crystal & space group & case & functional & magnetization M [μ_B/atom] \\
\hline
monoclinic Cd5V4O12 & No. 15 & using the V4Mn5O12 cell parameters & GGA-PBEsol & 0.28 \\
monoclinic FeBiNa2O4 & No. 10 & using the Na2TlFeO4 cell parameters & GGA-PBEsol & 0.00 \\